DFT results

formula, functional, remark, result
"R-3m PdCoO2(0001) on Pm-3m Ti3AlC(111), fit 4", r2SCAN+rVV10, -, work of separation 6.22 J m-2; shortest nearest-neighbor distance across the interface 2.29 angstrom; work function difference (film minus the substrate) 0.0127 eV
Pm-3m ScPt3(110) on P21/m MoTe2(001), r2SCAN+rVV10, -, work of separation 1.73 J m-2; shortest nearest-neighbor distance across the interface 2.54 angstrom; work function difference (film minus the substrate) 0.0996 eV
LaB6(111) (Pm-3m)/Mo2N(001) (I41/amd) interface, r2SCAN+rVV10, -, work of separation 2.24 J m-2; shortest nearest-neighbor distance across the interface 1.58 angstrom; work function difference (film minus the substrate) 0.0851 eV
ZnO(10-10) (P63mc)/ZnPdF6(01-12) (R-3) interface, r2SCAN+rVV10, -, work of separation 0.734 J m-2; shortest nearest-neighbor distance across the interface 2.01 angstrom; interface dipole barrier -1.54 eV
P63/mmc La(0001) on P63mc BeO(11-20), r2SCAN+rVV10, this method failed a lab check: work of separation, work of separation 1.02 J m-2
SrF2(111) (Fm-3m)/TbPO4(100) (I41/amd) interface, r2SCAN+rVV10, -, work of separation 0.994 J m-2; shortest nearest-neighbor distance across the interface 2.14 angstrom; interface dipole barrier 0.0504 eV
Im-3m Mo(110) on Im-3m Ta(110), r2SCAN+rVV10, -, work of separation 5.51 J m-2; shortest nearest-neighbor distance across the interface 2.56 angstrom; work function difference (film minus the substrate) -0.201 eV
Au2S in bilayer form, r2SCAN+rVV10, this method failed a lab check: work of separation, work of separation 0.360 J m-2